Formula & Case & Method & Remark & Result \\
\hline
amorphous SiO2 surface with an OH density of 4.1 nm⁻² & inhibitor layer of hexafluoroacetylacetone (enol) (bound by Hhfac + OH* → C5HO2F6* + H2O), 1.45 nm² supercell & r2SCAN+rVV10 & this method missed its lab check on layers' densities and losses; one patch of a glass that a learned potential made; the slab has a lower form; this layer may not form & reaction energy per added molecule (from 0 to 0.7 per nm²) 0.00 eV; reaction energy per added molecule (from 0.7 to 1.4 per nm²) 0.34 eV; reaction energy per added molecule (from 1.4 to 2.1 per nm²) 0.12 eV \\
bare molybdenum(110) & inhibitor layer of thiophene (bound by thiophene → C4H4S*), 1.54 nm² supercell & r2SCAN+rVV10 & this method missed its lab check on layers' densities and losses & reaction energy per added molecule (from 0 to 0.7 per nm²) -4.49 eV; reaction energy per added molecule (from 0.7 to 1.3 per nm²) -4.52 eV; reaction energy per added molecule (from 1.3 to 2 per nm²) -4.44 eV \\
amorphous Si3N4 with 4.3 NH2 and 4.3 NH per nm² & inhibitor layer of methanethiol (bound by MeSH + NH2* → CH3S* + NH3), 1.16 nm² cell & optB88-vdW//r2SCAN+rVV10 & r2SCAN+rVV10 missed its lab check on layers' densities and losses; one patch of a glass that a learned potential made; the slab has a lower form; this layer may not form & reaction energy per added molecule (from 0 to 0.9 per nm²) -0.26 eV; reaction energy per added molecule (from 0.9 to 1.7 per nm²) -0.22 eV; reaction energy per added molecule (from 1.7 to 2.6 per nm²) -0.13 eV; reaction energy per added molecule (from 2.6 to 3.4 per nm²) -0.03 eV; reaction energy per added molecule (from 3.4 to 4.3 per nm²) 0.44 eV \\
(0001) face of bare cobalt & ordered monolayer of the carboxylic acid C12H24O2 (R-COOH → RCOO* + ½ H2, R = undecyl) & BEEF-vdW on rev-vdW-DF2 geometries & not checked against measurements; a small difference, which magnifies errors & reaction energy per added molecule (on going from 3.81 to 4.76 per nm², negative if favourable) -1.7 eV; reaction energy per added molecule (on going from 4.76 to 5.44 per nm², negative if favourable) -0.1 eV \\
α-Al2O3(0001) (hydroxylated, 15.3 μ-OH/nm²) & ordered monolayer of the silanetriol C8H20O3Si (O-H* + R-Si(OH)3 → O-Si(OH)2R* + H2O, R = octyl) & optB88-vdW on rev-vdW-DF2 geometries & not checked against measurements; the silanes aren't cross-linked; a small difference, which magnifies errors & reaction energy per added molecule (on going from 3.41 to 5.11 per nm², negative if favourable) -0.2 eV \\
bare iridium(111) & inhibitor layer of aniline (bound by aniline → aniline*), 1.59 nm² supercell & r2SCAN+rVV10 & this method missed its lab check on layers' densities and losses & reaction energy per added molecule (from 0 to 0.6 per nm²) -2.99 eV \\
bare W(110) & inhibitor layer of CF3C2H4SH (bound by CF3C2H4SH → C3H4SF3* + ½ H2), 1.48 nm² cell & rev-vdW-DF2//r2SCAN+rVV10 & r2SCAN+rVV10 missed its lab check on layers' densities and losses; its electronic state is in doubt & reaction energy per added molecule (from 4 to 4.7 per nm²) -2.06 eV; reaction energy per added molecule (from 4.7 to 5.4 per nm²) -1.26 eV; reaction energy per added molecule (from 5.4 to 6.1 per nm²) -1.43 eV; reaction energy per added molecule (from 6.1 to 6.7 per nm²) 3.27 eV \\
amorphous Ta2O5 surface with an OH density of 4.7 nm⁻² & inhibitor layer of 3-hexyne (bound by hexyne + H* → C6H11*), 1.27 nm² supercell & optB88-vdW//r2SCAN+rVV10 & r2SCAN+rVV10 missed its lab check on layers' densities and losses; one patch of a glass that a learned potential made; the slab has a lower form; this layer may not form & reaction energy per added molecule (from 0 to 0.8 per nm²) -2.09 eV; reaction energy per added molecule (from 0.8 to 1.6 per nm²) -1.97 eV; reaction energy per added molecule (from 1.6 to 2.4 per nm²) -1.90 eV; reaction energy per added molecule (from 2.4 to 3.1 per nm²) -1.92 eV; reaction energy per added molecule (from 3.1 to 3.9 per nm²) -1.34 eV \\
hydroxylated monoclinic ZrO2(-111) with 4.5 bridging OH nm⁻² & inhibitor layer of aniline (bound by aniline + OH* → C6H6N* + H2O), 1.33 nm² supercell & HSE06-D3(BJ)//r2SCAN+rVV10 & r2SCAN+rVV10 missed its lab check on layers' densities and losses & reaction energy per added molecule (from 0 to 0.8 per nm²) -0.19 eV; reaction energy per added molecule (from 0.8 to 1.5 per nm²) -0.31 eV; reaction energy per added molecule (from 1.5 to 2.3 per nm²) -0.27 eV; reaction energy per added molecule (from 2.3 to 3 per nm²) 0.39 eV \\
(0001) face of bare ruthenium & ordered monolayer of the alkyne C20H38 (R-C≡CH → RCC* + ½ H2, R = octadecyl) & r2SCAN+rVV10 on rev-vdW-DF2 geometries & not checked against measurements; a small difference, which magnifies errors & reaction energy per added molecule (on going from 3.97 to 4.54 per nm², negative if favourable) -3.3 eV; reaction energy per added molecule (on going from 4.54 to 5.29 per nm², negative if favourable) -3.1 eV \\
bare monoclinic HfO2(-111) & ordered monolayer of the thiol C12H26S (R-SH → RS* + H*, R = dodecyl, H* on a surface anion) & r2SCAN+rVV10 on rev-vdW-DF2 geometries & not checked against measurements; a small difference, which magnifies errors; at one density or more, protons moved, so the layer isn't quite the equation's product & reaction energy per added molecule (on going from 2.29 to 4.58 per nm², negative if favourable) -1.8 eV \\
bare platinum(111) & inhibitor layer of butanal (bound by butanal → C4H7O* + ½ H2), 1.67 nm² supercell & rev-vdW-DF2//r2SCAN+rVV10 & r2SCAN+rVV10 missed its lab check on layers' densities and losses & reaction energy per added molecule (from 0 to 0.6 per nm²) -1.18 eV; reaction energy per added molecule (from 0.6 to 1.2 per nm²) -1.12 eV; reaction energy per added molecule (from 1.2 to 1.8 per nm²) -1.18 eV; reaction energy per added molecule (from 1.8 to 2.4 per nm²) -1.11 eV; reaction energy per added molecule (from 2.4 to 3.6 per nm²) -1.21 eV; reaction energy per added molecule (from 3.6 to 4.2 per nm²) -1.14 eV \\
clean anatase TiO2(101) surface & ordered monolayer of the thiol C18H38S (R-SH → RS* + H*, R = octadecyl, H* on a surface anion) & optB88-vdW on rev-vdW-DF2 geometries & not checked against measurements; a small difference, which magnifies errors; at one density or more, protons moved, so the layer isn't quite the equation's product & reaction energy per added molecule (on going from 2.58 to 3.45 per nm², negative if favourable) -2.9 eV \\
bare copper(111) & inhibitor layer of (dimethylamino)trimethylsilane (bound by SiMe3(NMe2) → SiC5H14N* + ½ H2), 1.48 nm² supercell & optB88-vdW//r2SCAN+rVV10 & r2SCAN+rVV10 missed its lab check on layers' densities and losses; the full layer is unfavourable at 200 °C and 100 Pa; the full layer's count is a toss-up; this layer may not form & reaction energy per added molecule (from 2 to 2.7 per nm²) 0.06 eV; reaction energy per added molecule (from 2.7 to 3.4 per nm²) 1.54 eV \\
(111) face of bare gold & ordered monolayer of the carboxylic acid C13H26O2 (R-COOH → RCOO* + ½ H2, R = dodecyl) & optB88-vdW on rev-vdW-DF2 geometries & not checked against measurements; without the herringbone reconstruction; a small difference, which magnifies errors & reaction energy per added molecule (on going from 3.92 to 4.58 per nm², negative if favourable) -1.5 eV; reaction energy per added molecule (on going from 4.58 to 5.49 per nm², negative if favourable) -1.6 eV \\
Cu2O(100) with a bridging OH density of 5.6 nm⁻², as a model of the native oxide on Cu & inhibitor layer of butanethiol (bound by BuSH + OH* → C4H9S* + H2O), 1.43 nm² supercell & optB88-vdW//r2SCAN+rVV10 & r2SCAN+rVV10 missed its lab check on layers' densities and losses & reaction energy per added molecule (from 0 to 0.7 per nm²) -1.21 eV; reaction energy per added molecule (from 0.7 to 1.4 per nm²) -1.28 eV; reaction energy per added molecule (from 1.4 to 2.1 per nm²) -1.40 eV; reaction energy per added molecule (from 2.1 to 2.8 per nm²) -1.40 eV; reaction energy per added molecule (from 2.8 to 3.5 per nm²) -1.37 eV; reaction energy per added molecule (from 3.5 to 4.2 per nm²) -1.45 eV \\
amorphous WO3 with 4.1 OH/nm² (model of the native oxide on W) & inhibitor layer of (dimethylamino)trimethylsilane (bound by SiMe3(NMe2) + H* → SiC3H9* + C2H7N), 1.46 nm² supercell & rev-vdW-DF2//r2SCAN+rVV10 & r2SCAN+rVV10 missed its lab check on layers' densities and losses; one patch of a glass that a learned potential made; sensitive to the site & reaction energy per added molecule (from 0 to 0.7 per nm²) -1.14 eV; reaction energy per added molecule (from 0.7 to 1.4 per nm²) -0.99 eV; reaction energy per added molecule (from 1.4 to 2 per nm²) -0.91 eV; reaction energy per added molecule (from 2 to 2.7 per nm²) -0.44 eV; reaction energy per added molecule (from 2.7 to 3.4 per nm²) 0.92 eV \\
amorphous InGaZnO4 surface with an OH density of 6.9 nm⁻² & inhibitor layer of butanethiol (bound by BuSH + OH* → C4H9S* + H2O), 1.16 nm² supercell & r2SCAN+rVV10 & this method missed its lab check on layers' densities and losses; one patch of a glass that a learned potential made; the slab has a lower form & reaction energy per added molecule (from 5.2 to 6 per nm²) 0.42 eV \\
bare TiN(100) surface & inhibitor layer of butylsilane (bound by SiH3(nBu) → SiC4H11* + ½ H2), 1.78 nm² supercell & r2SCAN+rVV10 & this method missed its lab check on layers' densities and losses; its electronic state is in doubt; the full layer is unfavourable at 200 °C and 100 Pa & reaction energy per added molecule (from 5 to 5.6 per nm²) -0.42 eV; reaction energy per added molecule (from 5.6 to 6.2 per nm²) 3.31 eV \\
hydroxylated (0001) face of hexagonal wurtzite ZnO with OH in bridging positions at 5.6 groups per nm² & inhibitor layer of butanethiol (bound by BuSH + OH* → C4H9S* + H2O), 1.44 nm² supercell & rev-vdW-DF2//r2SCAN+rVV10 & r2SCAN+rVV10 missed its lab check on layers' densities and losses & reaction energy per added molecule (from 4.2 to 4.9 per nm²) -1.08 eV; reaction energy per added molecule (from 4.9 to 5.5 per nm²) -0.84 eV \\
(0001)-oriented hexagonal La2O3 with a hydroxyl-terminated surface carrying 10.0 OH sites per nm² & inhibitor layer of butanethiol (bound by BuSH + OH* → C4H9S* + H2O), 1.20 nm² supercell & ωB97M-V//r2SCAN+rVV10 & r2SCAN+rVV10 missed its lab check on layers' densities and losses; the slab has a lower form & reaction energy per added molecule (from 0 to 0.8 per nm²) -0.54 eV; reaction energy per added molecule (from 0.8 to 1.7 per nm²) -0.33 eV; reaction energy per added molecule (from 1.7 to 2.5 per nm²) -0.23 eV; reaction energy per added molecule (from 2.5 to 3.3 per nm²) -0.25 eV; reaction energy per added molecule (from 3.3 to 4.2 per nm²) -0.05 eV; reaction energy per added molecule (from 4.2 to 5 per nm²) 0.05 eV \\
(110) face of bare tantalum & ordered monolayer of the thiol C6H6S (R-SH → RS* + ½ H2, R = phenyl) & optB88-vdW on rev-vdW-DF2 geometries & not checked against measurements; a small difference, which magnifies errors & reaction energy per added molecule (on going from 4.35 to 5.21 per nm², negative if favourable) -2.1 eV \\
OH-covered wurtzite CoO(0001) (5.7 bridging OH/nm²) as a model for the native oxide on Co & inhibitor layer of butanethiol (bound by BuSH + OH* → C4H9S* + H2O), 1.40 nm² supercell & optB88-vdW//r2SCAN+rVV10 & r2SCAN+rVV10 missed its lab check on layers' densities and losses; this method nearly closes the oxide's gap & reaction energy per added molecule (from 4.3 to 5 per nm²) -1.74 eV; reaction energy per added molecule (from 5 to 5.7 per nm²) -1.21 eV \\
bare C54-TiSi2(001) & inhibitor layer of pyridine (bound by pyridine → C5H4N* + H*), 1.57 nm² cell & r2SCAN+rVV10 & this method missed its lab check on layers' densities and losses; the slab has a lower form & reaction energy per added molecule (from 0 to 0.6 per nm²) -1.58 eV; reaction energy per added molecule (from 0.6 to 1.3 per nm²) -1.97 eV; reaction energy per added molecule (from 1.3 to 1.9 per nm²) -1.54 eV; reaction energy per added molecule (from 1.9 to 2.6 per nm²) -1.27 eV; reaction energy per added molecule (from 2.6 to 3.2 per nm²) -1.43 eV; reaction energy per added molecule (from 3.2 to 3.8 per nm²) -0.75 eV \\